- CH4 adsorbed on Al/Cu-terminated θ-CuAl2(101): optB88-vdW//rev-vdW-DF2 (remark: the same calculation in rev-vdW-DF2 missed its lab check) binding energy to the surface (negative if bound) -0.15 eV
- two-step thermal ALD cycle Cu(hfac)(cod) → (CH3)3CNH2 depositing Cu on Cu(111), doses: 10 Pa for 2 s then 100 Pa for 10 s, with 5 s purges, cod: 1,5-cyclooctadiene, hfac: hexafluoroacetylacetonate: a mean-field microkinetic model on rev-vdW-DF2 (worse than guessing on published processes) (remark: this model missed its lab check; the precursor already loosens a ligand as it lands; the model has no sink for the precursor's carbon, so any that stays limits growth; no growth of Cu, with solid C favoured; that may be false, as this functional puts deposition too far uphill) net Cu GPC at 300 °C 0.00 atoms/nm², net Cu GPC at 400 °C 0.00 atoms/nm²